Computed values

- tetragonal TlNiS [No. 88]: r2SCAN+rVV10 (remark: the magnetic order is undecided) maximum magnetic moment on an individual atom 0.77 μB, J_s 0.19 T, abs((N_↑ − N_↓)/(N_↑ + N_↓)) at E_F 3 %, E(lowest non-FM order) − E(FM) 1 meV per magnetic atom
- triclinic Bi8VSi7O28 [No. 1]: r²SCAN (remark: the magnetic order is undecided) maximum magnetic moment on an individual atom 0.70 μB, J_s 0.02 T, E(lowest non-FM order) − E(FM) 0.0 meV per magnetic atom